hexagonal BN, nitrogen antisite on the boron site paired with a boron antisite on the nitrogen site, expt. lattice, Q = 0 | r²SCAN (remark: such values missed their lab check) | initial-state N 1s BE shift vs. pristine bulk (one atom, 0.5 Å from defect center) 1.23 eV | initial-state N 1s BE shift vs. pristine bulk (one atom, 2.0 Å from defect center) 1.22 eV | initial-state ΔE_B(N 1s), defective minus perfect crystal, for a single atom 2.4 Å from the defect centre (lower signed value of 2 site types there) -0.55 eV | N 1s BE shift vs. defect-free bulk in the initial-state approximation (single atom 2.4 Å from the defect centre, higher-valued of 2 environments at this distance) -0.20 eV | initial-state N 1s BE shift vs. pristine bulk (one atom, 2.5 Å from defect center) 0.62 eV | initial-state N 1s BE shift vs. pristine bulk (one atom, 3.0 Å from defect center) 0.19 eV
AlN, interstitial hydrogen paired with scandium replacing aluminum, charge state +1 | r²SCAN (remark: such values missed their lab check) | initial-state N 1s BE shift vs. pristine bulk (one atom, 0.5 Å from defect center) 1.99 eV | initial-state N 1s BE shift vs. pristine bulk (one atom, 2.9 Å from defect center) 0.88 eV | initial-state N 1s core-level binding energy shift relative to the pristine crystal, averaged over 2 atoms at 3.0 Å from the defect center (lower value of 2 inequivalent site types at that distance) 0.33 eV | N 1s BE shift vs. defect-free bulk in the initial-state approximation (single atom 3.0 Å from the defect centre, higher-valued of 2 environments at this distance) 0.45 eV | initial-state N 1s core-level binding-energy shift relative to the perfect crystal, averaged over 2 atoms 3.1 Å from the defect center 0.64 eV | initial-state N 1s core-level binding-energy shift relative to the perfect crystal, averaged over 2 atoms 3.2 Å from the defect center 0.51 eV